Simulation summary

## GaB2As2Sb (Imm2)
r2SCAN meta-GGA results
density of states within about 0.2 eV of the Fermi level: 0.070 states/eV per atom

## PrAuPb (P6_3mc, #186)
WC results
density of states within about 0.2 eV of the Fermi level: 1.997 states/eV per atom
spin polarisation near the Fermi level: 69.24 %
largest spin moment on one atom: 2.515 μB

## Lu3As2S (P-3m1)
DFT-LDA results
density of states within about 0.2 eV of the Fermi level: 0.230 states/eV per atom

## Cr3Al (Fm-3m, #225), lattice parameters set to Co3Al values
r2SCAN meta-GGA results
remark: doubtful
density of states within about 0.2 eV of the Fermi level: 0.200 states/eV per atom
mean Fermi velocity: 2.916 10⁵ m/s
spin polarisation near the Fermi level: -70.77 %
largest spin moment on one atom: 2.233 μB

## body-centered tetragonal In, under biaxial strain of +3% in the (100) plane
HISS results
density of states within about 0.2 eV of the Fermi level: 0.379 states/eV per atom
mean Fermi velocity: 17.66 10⁵ m/s

## Ba4PO (P2/m, #10)
DFT-LDA results
density of states within about 0.2 eV of the Fermi level: 0.787 states/eV per atom
Drude plasma energy (mean over directions): 2.204 eV
resistivity times mean free path, ρλ (mean over directions): 35.56 10⁻¹⁶ Ω m²

## ordered MoSb0.5P0.5 (Pmn2_1, #31)
DFT (PBEsol) results
density of states within about 0.2 eV of the Fermi level: 0.571 states/eV per atom
shear modulus (Hill average): 75.31 GPa
Young's modulus (Hill average): 198.4 GPa
Poisson's ratio (Hill average): 0.317
longitudinal speed of sound in a polycrystal: 5.715 km/s
transverse speed of sound in a polycrystal: 2.957 km/s

## BaPtBiO6 (P312, #149), under uniaxial strain of -0.5% in the [11-20] direction
r2SCAN meta-GGA results
density of states within about 0.2 eV of the Fermi level: 0.873 states/eV per atom
energy relative to the unstrained cell: 0.115 meV/atom
uniaxial stress, positive in tension: -0.433 GPa

## Ag4Zn2InGa (Cmmm), -0.75% uniaxial strain along [001]
r2SCAN meta-GGA results
density of states within about 0.2 eV of the Fermi level: 0.276 states/eV per atom
energy relative to the unstrained cell: 0.229 meV/atom
uniaxial stress, positive in tension: -0.471 GPa

## MoTaN (P4/nmm, #129), lattice parameters set to ZrTaN values
HSE06 hybrid DFT results
density of states within about 0.2 eV of the Fermi level: 0.450 states/eV per atom

## LaMnFeSn2 (I-4m2, #119)
DFT (PBEsol) results
remark: not the ground state
density of states within about 0.2 eV of the Fermi level: 1.061 states/eV per atom
spin polarisation near the Fermi level: -20.15 %
largest spin moment on one atom: 3.217 μB

## NbTi3Si4 (Pmm2, #25)
DFT (PBEsol) results
density of states within about 0.2 eV of the Fermi level: 0.489 states/eV per atom
shear modulus (Hill average): 88.46 GPa
Young's modulus (Hill average): 222.9 GPa
Poisson's ratio (Hill average): 0.260
longitudinal speed of sound in a polycrystal: 7.476 km/s
transverse speed of sound in a polycrystal: 4.259 km/s

## Ti5Pd (Cmmm)
DFT (PBEsol) results
density of states within about 0.2 eV of the Fermi level: 1.350 states/eV per atom
Drude plasma energy (mean over directions): 3.684 eV
resistivity times mean free path, ρλ (mean over directions): 9.537 10⁻¹⁶ Ω m²

## Ca2Al2In (Immm), on the lattice of Ca2Zn2In
rVV10 results
density of states within about 0.2 eV of the Fermi level: 0.655 states/eV per atom

## YRhPdZn (F-43m, #216)
OFR2 results
density of states within about 0.2 eV of the Fermi level: 0.519 states/eV per atom
mean Fermi velocity: 4.244 10⁵ m/s

## Cu2Te2Se (R-3m)
HSE06 hybrid DFT results
density of states within about 0.2 eV of the Fermi level: 0.354 states/eV per atom
shear modulus (Hill average): 9.45 GPa
Young's modulus (Hill average): 27.05 GPa
Poisson's ratio (Hill average): 0.431
longitudinal speed of sound in a polycrystal: 3.351 km/s
transverse speed of sound in a polycrystal: 1.168 km/s

## W2RhCo (I4/mmm, #139)
vdW-DF-cx results
density of states within about 0.2 eV of the Fermi level: 0.522 states/eV per atom
mean Fermi velocity: 6.301 10⁵ m/s

## MoSi (Pm-3m, #221)
DFT (PBEsol) results
density of states within about 0.2 eV of the Fermi level: 1.121 states/eV per atom
mean Fermi velocity: 4.646 10⁵ m/s

## AuAsTe (Cm)
optB88-vdW results
density of states within about 0.2 eV of the Fermi level: 0.349 states/eV per atom

## MgScAgNi (F-43m, #216), lattice parameters set to MgScPdNi values
DFT-LDA results
density of states within about 0.2 eV of the Fermi level: 0.670 states/eV per atom
mean Fermi velocity: 5.420 10⁵ m/s
largest spin moment on one atom: 0.000 μB

## Sr2PdCu (R3m)
vdW-DF-cx results
density of states within about 0.2 eV of the Fermi level: 0.654 states/eV per atom
mean Fermi velocity: 4.630 10⁵ m/s

## Lu2NS (R3m, #160), lattice parameters set to Sc2NS values
r2SCAN+SOC results
density of states within about 0.2 eV of the Fermi level: 0.348 states/eV per atom
mean Fermi velocity: 4.645 10⁵ m/s

## Mo4Pt3Ag (Cmm2, #35)
DFT (PBEsol) results
density of states within about 0.2 eV of the Fermi level: 0.671 states/eV per atom
shear modulus (Hill average): 126.8 GPa
Young's modulus (Hill average): 330.2 GPa
Poisson's ratio (Hill average): 0.302
longitudinal speed of sound in a polycrystal: 5.484 km/s
transverse speed of sound in a polycrystal: 2.922 km/s

## beta-MoGe2 (I4/mmm, #139), under uniaxial strain of +0.8% in the [001] direction
r2SCAN+D3(BJ) results
density of states within about 0.2 eV of the Fermi level: 0.166 states/eV per atom
mean Fermi velocity: 4.271 10⁵ m/s
energy relative to the unstrained cell: 1.072 meV/atom
uniaxial stress, positive in tension: 2.796 GPa

## Rh3Zn2In (P4/mmm, #123)
DFT-LDA results
density of states within about 0.2 eV of the Fermi level: 0.418 states/eV per atom

## PbWF6 (Fm-3m, #225), lattice parameters set to CaWF6 values
r2SCAN meta-GGA results
remark: doubtful: the average over energy may be far from the value at the Fermi level itself, and can even change the other way
density of states within about 0.2 eV of the Fermi level: 1.920 states/eV per atom

## CuAu (P-3m1, #164)
DFT (PBEsol) results
density of states within about 0.2 eV of the Fermi level: 0.314 states/eV per atom
mean Fermi velocity: 10.61 10⁵ m/s
Drude plasma energy (mean over directions): 8.156 eV
Drude plasma energy (in the basal plane): 8.542 eV
Drude plasma energy (along c): 7.323 eV
resistivity times mean free path, ρλ (mean over directions): 8.096 10⁻¹⁶ Ω m²

## Ti2ZnN MAX phase, under biaxial strain of +1% in the (0001) plane
r2SCAN meta-GGA results
density of states within about 0.2 eV of the Fermi level: 0.449 states/eV per atom
energy relative to the unstrained cell: 2.692 meV/atom
mean in-plane stress, positive in tension: 3.487 GPa

## SrIn5 (P6/mmm, #191)
WC results
density of states within about 0.2 eV of the Fermi level: 0.484 states/eV per atom

## Ta3Cr (P4/mmm, #123), lattice parameters set to Ta3W values
OFR2 results
remark: doubtful: the cells may be in different spin or electronic states, so their differences needn't come from the stated change
density of states within about 0.2 eV of the Fermi level: 1.324 states/eV per atom
mean Fermi velocity: 4.027 10⁵ m/s

## BaRhCoAs2 (I-4m2, #119)
WC results
density of states within about 0.2 eV of the Fermi level: 0.871 states/eV per atom

## ordered Hf0.5Zr1.5Au (P4mm, #99)
r2SCAN meta-GGA results
density of states within about 0.2 eV of the Fermi level: 0.413 states/eV per atom
Drude plasma energy (mean over directions): 3.551 eV
Drude plasma energy (in the basal plane): 3.732 eV
Drude plasma energy (along c): 3.160 eV
resistivity times mean free path, ρλ (mean over directions): 20.97 10⁻¹⁶ Ω m²
resistivity times mean free path, ρλ (in the basal plane): 19.32 10⁻¹⁶ Ω m²